DFT results

At the DFT-PBE level, ordered Mg$_{0.875}$Zn$_{0.125}$O [P2/m] (biaxial ε$_{∥}$ = -3%, (010) plane) shows a calculated E$_{gap}$ of 3.88 eV.

According to DFT-PBE, PdSi [P2$_{1}$3] has a formation energy of -0.36 eV/atom. In the lab, PdSi (Pnma) shows a formation enthalpy of -57.7 kJ/mol, or -0.299 eV/atom (298 K).